{"compound": "h-boron nitride", "space_group": "#194", "system": "B-site vacancy, at the measured lattice, charge 0, spin 1/2, about C2v symmetry, nucleus: B with 3 N at 1.44 to 1.45 Å, 3.72 Å from the atom with the most spin, mean of 2 alike", "method": "HSE", "remark": "may be spin-contaminated; in a test radical the isotropic part was over 25% off the all-electron value", "isotropic ¹¹B hyperfine coupling constant [MHz]": 8.67, "dipolar hyperfine coupling T of ¹¹B (A∥ = a_iso + 2T) [MHz]": 1.38}